Formula  Space group  Functional  Result
AlCr2VO6  R3  HSE06  calculated electronic band gap 3.09 eV
La3Ni  Cmcm  r2SCAN  total magnetic moment per atom 0.02 μ_B/atom